Simulation summary

[DFT (r2SCAN)] elpasolite Cs2NaLaF6 (Fm-3m): mass density = 4.55 g cm⁻³, E_compound − E_competing phases = 21 meV per atom, cohesive energy = 4.70 eV atom⁻¹
[r2SCAN+rVV10] orthorhombic PdSe2: mass density = 6.67 g cm⁻³, E_compound − E_competing phases = 8 meV per atom, cohesive energy = 3.58 eV atom⁻¹, D(E_F) = 0.04 per eV per atom [measured: density 6.77 g/cm³ (distorted pyrite-type orthorhombic)]
[DFT (r2SCAN)] Zn3Pt (Pmmn): mass density = 11.58 g cm⁻³, E_compound − E_competing phases = 16 meV per atom, cohesive energy = 2.95 eV atom⁻¹, D(E_F) = 0.27 per eV per atom
[DFT (r2SCAN)] Sr2C2O (Pnma): mass density = 3.93 g cm⁻³, E_compound − E_competing phases = 154 meV per atom, cohesive energy = 5.46 eV atom⁻¹
[r2SCAN+rVV10] ordered Hg0.25Zn3.75Ga0.5Al0.5S4Cl3 (P-4): mass density = 3.66 g cm⁻³, E_compound − E_competing phases = 27 meV per atom, cohesive energy = 3.31 eV atom⁻¹
[DFT (r2SCAN)] Ga3Re2WSi3 (Pmmn): mass density = 11.33 g cm⁻³, E_compound − E_competing phases = 51 meV per atom, cohesive energy = 5.30 eV atom⁻¹, D(E_F) = 0.25 per eV per atom
[DFT (r2SCAN)] CoNbGe (Pnma): mass density = 8.89 g cm⁻³, cohesive energy = 5.41 eV atom⁻¹, D(E_F) = 0.33 per eV per atom
[r2SCAN+rVV10] Th3K2As3S2 (I4/mmm): mass density = 6.23 g cm⁻³, E_compound − E_competing phases = 65 meV per atom, cohesive energy = 5.21 eV atom⁻¹, D(E_F) = 0.41 per eV per atom
[r2SCAN+U] Ba6Cm2Mo3O18 (P-1): mass density = 7.02 g cm⁻³, E_compound − E_competing phases = 18 meV per atom
[DFT (r2SCAN)] TiAlTlGeO6 (C2): mass density = 3.59 g cm⁻³, E_compound − E_competing phases = 67 meV per atom, cohesive energy = 5.57 eV atom⁻¹
[DFT (r2SCAN)] Au10MgRb3 (Cmmm): mass density = 10.85 g cm⁻³, E_compound − E_competing phases = 103 meV per atom, cohesive energy = 2.96 eV atom⁻¹, D(E_F) = 0.33 per eV per atom
[DFT (r2SCAN)] Be6Mo6WB8 (P63/m): mass density = 7.76 g cm⁻³, cohesive energy = 5.81 eV atom⁻¹, D(E_F) = 0.27 per eV per atom